Computed values

| formula | space group | case | method | remark | highest Γ-point phonon frequency [1/cm] | experiment |
|---|---|---|---|---|---|---|
| Pt5Au | P4/mmm | - | HSE06 hybrid DFT | without LO-TO splitting | 194 | - |
| CsNa2LaBr6 | R3 | - | DFT (PBEsol) | without LO-TO splitting | 176 | - |
| BeNaAgSiSe4 | I-4 | uniaxial strain ε = -2.4% along [110] | DFT (PBEsol) | without LO-TO splitting | 504 | - |
| rock-salt SnTe | Fm-3m | +2% biaxial strain in the (111) plane | PBEsol+SOC | without LO-TO splitting | 31 | unstrained SnTe (rock salt, Fm-3m): zone-centre TO phonon 3.2 meV (4 K) |